First-principles data

Crystal  Symmetry  System  Functional  Remark  Formation energy relative to that of interstitial O next to a vacancy of Al [eV]
IrAl  Pm-3m  O at a vacancy of Ir near Ir on Al's site  r²SCAN  not checked against measurements; may not be converged with the cell's size  -0.55